* bixbyite In₂O₃, Br_{O}, charge +2, spin 1/2, about C1 symmetry, nucleus: In with 4 O at 2.05 to 2.13 Å and 1 Br at 2.48 Å, 2.54 Å from the atom with the most spin: DFT-HSE06 (remark: the isotropic part lacks core polarization) principal ¹¹⁵In hyperfine value (smallest in size) -11.5 MHz, principal ¹¹⁵In hyperfine value (middle in size) -15.9 MHz, principal ¹¹⁵In hyperfine value (largest in size) -20.5 MHz